G0W0@r2SCAN, with r2SCAN's spin-orbit correction gives orthorhombic bismuth magnesium telluride Bi2Mg10Te7 (space group Imm2) (light: 520, lifetime: 1, gap: G0W0, bands: semilocal) a calculated absorber band gap in the cell of 2.43 eV.
HSE06, with r2SCAN's spin-orbit correction gives tetragonal indium aluminum arsenide In3Al5As8 (space group P-4) (light: lamp, lifetime: 1, gap: HSE06, bands: semilocal) a calculated absorber band gap in the cell of 1.77 eV.